Computed values

TaC (space group Fm-3m), free-standing 0.45 nm thick (100) film, 2 atomic layers by RPBE on rescaled r2SCAN geometries (remark: this method missed its lab check on elements' work functions) → work function 3.09 eV